Simulation summary

MgO8Sn3Zn4 (Pm), substitutional N impurity at the O site (site 8 of 8), substitution level 1/16 by HSE06+D3(BJ) (remark: doubtful: the cell isn't fully relaxed) -> substitution energy 3.94 eV